{"formula": "monoclinic Tl3YbS3", "sg": "P21/m, monoclinic", "xc": "HSE", "maximum absolute site-projected moment within Yb spheres [μB]": 0.97}